Calculations on Ho2TeSe2 (Fddd) with HSE06 hybrid DFT yield a D_calc of 6.67 g/cm³ and an E_hull (compound itself excluded from the hull) of 5 meV/atom.